First-principles data

We ran r2SCAN on the Zr$_{La}$-Hf$_{La}$ complex in hexagonal lanthanum oxide (P$\bar{3}$m1) (charge +2, on the O site with 4 La at 2.37 to 2.45 Å, atom: O with 1 Hf at 2.16 Å, 1 Zr at 2.16 Å and 2 La at 2.53 Å, 2.2 Å from the defect) and found that its ground-state Bader charge of O is -1.38 e and its shift in the QTAIM atomic charge of O from its value in the defect-free crystal is -0.02 e.
We ran r²SCAN on r²SCAN+rVV10 geometries on an O atom (bonded to Ru; one of 3 alike) of intact adsorbed RuO4 on aminated monoclinic HfO2(001), with 3.8 bridging NH2 and 3.8 bridging OH per nm² (coverage 0.95 per nm²) (remark: the surface is metastable, as it has a lower form) and found that its ground-state Bader charge of O is -0.56 e.
We ran r2SCAN on the Ge$_{Al}$-Cl$_{O}$ complex in α-alumina (charge -2) and found that its O Bader charge (mean of 2 atoms, 2.1 Å from defect centre) is -1.62 e, its Al Bader charge (one atom, 2.4 Å from the defect center) is 2.50 e, its O Bader charge (mean of 2 atoms, 2.5 Å from defect centre) is -1.65 e, its Al Bader charge (one atom, 2.6 Å from the defect center) is 2.51 e, its O Bader charge (one atom, 2.7 Å from the defect center) is -1.68 e and its O Bader charge (one atom, 3.1 Å from the defect center) is -1.63 e.
When a surface O atom (bonded to 2 Zr, and to Ti of the adsorbate; 0.1 Å above the adsorbate-free surface's top heavy atom) beside reacted Ti(OiPr)4 (split into C9H21O3Ti (on O and Zr) and C3H7O (on Zr)) on bare monoclinic ZrO2(-111) (coverage 0.56 per nm²) is calculated with r²SCAN on r²SCAN+rVV10 geometries (remark: other products may be lower), the ground-state Bader charge of O is -1.21 e and the Bader atomic charge q(O) in the core-hole final state, hole charge counted is -0.77 e.